DFT results

When Y-doped wurtzite AlN with Y on 33.3% of cation sites (no applied stress, one SQS realization with cell contents Al32Y16N48) is calculated with GGA-PBEsol (remark: the same calculation in HSE06 missed its lab check), the computed bandgap energy (counting any defect levels) is 2.68 eV.

We ran HSE on tetragonal (P42/nmc) HfO2 with Y on 6.25% of the cation sites, Gd on 6.25% of the cation sites and compensating vacancies on 3.12% of the O sites (stress-free, one quasi-random Hf28Y2Gd2O62 cell) (remark: not checked against measurements; the tetragonal cell is distorted, and is tetragonal only on average; 4f levels left out) and found that its computed bandgap energy (counting any defect levels) is 6.02 eV.

We ran r²SCAN+rVV10 on P21/c ZrO2 with 12.5% of the cations replaced by Lu and 12.5% by Nb (no applied stress, one SQS realization with cell contents Zr24Lu4Nb4O64) (remark: not checked against measurements) and found that its computed bandgap energy (counting any defect levels) is 3.25 eV.

When bulk PbTiO3 with the polar tetragonal P4mm structure (at -1% biaxial strain in its (001) plane) is calculated with HSE06 on r²SCAN+rVV10 geometries (remark: not checked against measurements), the computed bandgap energy is 2.97 eV.

We ran HSE06 on r²SCAN+rVV10 geometries on polar orthorhombic (Pca21) HfO2 with Ca on 3.12% of the cation sites and compensating vacancies on 1.56% of the O sites (clamped to the polar phase's (001) plane at +3% biaxial strain, in its own lowest orientation, one quasi-random Hf31CaO63 cell) (remark: not checked against measurements) and found that its computed bandgap energy (counting any defect levels) is 5.29 eV.

We ran GGA-PBEsol on GaN in the flat-layer P6_3/mmc-type hexagonal structure (planarity imposed), with Mg on 25% and Zr on 25% of cation sites (no applied stress, one SQS realization with cell contents Ga24Mg12Zr12N48) (remark: the same calculation in HSE06 missed its lab check) and found that its computed bandgap energy (counting any defect levels) is 1.31 eV.

We ran HSE06 on r²SCAN+rVV10 geometries on wurtzite AlN with In on 16.7% of the cation sites ((0001) film at -3% biaxial strain, one quasi-random Al40In8N48 cell, uniform polarization reversal through the layered hexagonal structure) and found that its computed bandgap energy (at the transition state) is 3.13 eV.

When Y-doped m-ZrO2 (P21/c, 12.5% cation substitution, charge-compensating vacancies at 3.12% of O sites, dopants sequentially filling neighboring cation planes normal to the polar-phase b axis) (variable-cell relaxation to zero stress, Zr28Y4O62 supercell) is calculated with r²SCAN (remark: not checked against measurements), the computed bandgap energy (counting any defect levels) is 4.01 eV.

We ran r²SCAN on polar orthorhombic (Pca21) Hf0.5Zr0.5O2 with Ce on 18.8% of the cation sites (stress-free, one quasi-random Hf13Zr13Ce6O64 cell) (remark: not checked against measurements) and found that its computed bandgap energy (counting any defect levels) is 2.20 eV.

When monoclinic P21/c Hf0.5Zr0.5O2 doped with 9.38% Si on the cation sites (no applied stress, one SQS realization with cell contents Zr15Hf14Si3O64) is calculated with r²SCAN (remark: not checked against measurements; the monoclinic phase is strongly distorted), the computed bandgap energy (counting any defect levels) is 4.49 eV.

When tetragonal (P42/nmc) ZrO2 co-doped with Gd on 3.12% and Ga on 3.12% of the cation sites, with compensating vacancies on 1.56% of the O sites (no applied stress, one SQS realization with cell contents Zr30GdGaO63) is calculated with HSE06 on r²SCAN+rVV10 geometries (remark: not checked against measurements; 4f levels left out), the computed bandgap energy (counting any defect levels) is 5.65 eV.

We ran HSE06 on r²SCAN+rVV10 geometries on polar orthorhombic (Pca21) ZrO2 with Mg on 3.12% of the cation sites and compensating vacancies on 1.56% of the O sites ((111) film, -3% biaxial strain, Zr31MgO63 SQS cell, homogeneous polarization switching with polar and spacer layers interchanged) and found that its computed bandgap energy (at the transition state) is 5.19 eV.

When polar orthorhombic (Pca21) HfO2 with Ce on 6.25% of the cation sites, with the dopants filling adjacent cation planes in turn, normal to the polar phase's b axis (stress-free, Hf30Ce2O64 cell, uniform polarization reversal through the tetragonal structure) is calculated with HSE06 on r²SCAN+rVV10 geometries, the computed bandgap energy (at the transition state) is 4.25 eV.

When wurtzite Al0.75Sc0.25N with substitutional Zn (2.08% of cations) and substitutional O (2.08% of anions) (no applied stress, one SQS realization with cell contents Al35Sc12ZnN47O) is calculated with r²SCAN+rVV10 (remark: the same calculation in HSE06 missed its lab check), the computed bandgap energy (counting any defect levels) is 3.75 eV.

When Mg-Si co-doped wurtzite AlN with 8.33% Mg and 8.33% Si on the cation sites (stress-free, single Al40Mg4Si4N48 special quasirandom structure, lowest-barrier path found without constraints for polarization reversal in 48 formula units) is calculated with HSE06 on r²SCAN+rVV10 geometries, the computed bandgap energy (at the transition state) is 4.55 eV.

We ran HSE06 on r²SCAN+rVV10 geometries on cation-codoped polar orthorhombic ZrO2 containing Ca (3.12% of cation sites) and Mo (3.12% of cation sites) (unstressed, a single quasi-random Zr30CaMoO64 supercell, uniform P reversal in which polar and spacer layers trade places) and found that its computed bandgap energy (at the transition state) is 3.42 eV.

When rutile TiO2 with 2 Sc for Ti and 1 O vacancy in 8 formula units (lowest arrangement found, (110) film clamped to the lattice of IrO2, space group Imm2) is calculated with GGA-PBEsol (remark: not checked against measurements; for one orientation of the dopants), the computed bandgap energy is 2.48 eV.

When polar orthorhombic (Pca21) HfO2 with Sc on 6.25% of the cation sites and compensating vacancies on 1.56% of the O sites ((111) film, +2% biaxial strain, one Hf30Sc2O63 SQS) is calculated with HSE06 on r²SCAN+rVV10 geometries (remark: not checked against measurements), the computed bandgap energy (counting any defect levels) is 5.13 eV.

When polar orthorhombic (Pca21) Hf0.5Zr0.5O2 with Y on 6.25% of the cation sites and compensating vacancies on 1.56% of the O sites (in-plane cell vectors of the polar phase's (111) plane scaled by +3% biaxial strain, own orientation of lowest energy, one special quasi-random Hf15Zr15Y2O63 cell) is calculated with r²SCAN+rVV10 (remark: not checked against measurements), the computed bandgap energy (counting any defect levels) is 3.87 eV.

When wurtzite Al0.75Sc0.25N with substitutional Ca on 12.5% of cations, charge-compensated by N vacancies on 4.17% of the N sublattice (no applied stress, one SQS realization with cell contents Al30Sc12Ca6N46) is calculated with HSE06 on r²SCAN+rVV10 geometries (remark: this method missed its lab check), the computed bandgap energy (counting any defect levels) is 2.23 eV.

We ran HSE06 on r²SCAN+rVV10 geometries on wurtzite GaN with Mg on 16.7% of the cation sites and Zr on 16.7% of the cation sites ((0001) film at 0% biaxial strain, one quasi-random Ga32Mg8Zr8N48 cell) (remark: this method missed its lab check) and found that its computed bandgap energy (counting any defect levels) is 2.94 eV.

We ran r²SCAN on Ca-Zr co-doped wurtzite AlN with 8.33% Ca and 8.33% Zr on the cation sites ((0001) film, +3% biaxial strain, one Al40Ca4Zr4N48 SQS) (remark: the same calculation in HSE06 missed its lab check) and found that its computed bandgap energy (counting any defect levels) is 2.60 eV.

When 5L-WSe2 in the AbA/BcB/AbA/BaB/AbA stacking configuration (stacking order: bottom → top, anions: uppercase) is calculated with rev-vdW-DF2 (remark: not checked against measurements), the computed bandgap energy is 1.03 eV.

When La-doped wurtzite Al0.67Sc0.33N with La on 16.7% of cation sites ((0001) film under -1% biaxial strain, one quasirandom Al24Sc16La8N48 supercell, lowest of the unconstrained polarization-reversal paths found, 48 f.u. reversed) is calculated with HSE06 on r²SCAN+rVV10 geometries, the computed bandgap energy (at the transition state) is 3.35 eV.